DFT results

Task: estimate the r2SCAN+rVV10 result for a shorted capacitor of polar (Pca21) Hf0.5Zr0.5O2 (001) between Ta-ended TaN(111) electrodes (8 cation planes thick, ordered alloy, rock-salt TaN strained to fit the film, abrupt single-domain model, polarization counted from cubic fluorite, with 1/2 F added for each outermost cation at its top interface, polarized toward the top interface, at the interface that the polarization points toward) (remark: not checked against measurements; an electrode reconstructed; the film reconstructed here).
Answer: number of contacts per unit area between film O and electrode Ta atoms 11.4 per nm², min. contact length (film O to electrode Ta) 1.98 Å, average O(film)–Ta(electrode) bond length 2.08 Å, number of contacts per unit area between film F and electrode Ta atoms 3.8 per nm², min. contact length (film F to electrode Ta) 2.26 Å and average F(film)–Ta(electrode) bond length 2.32 Å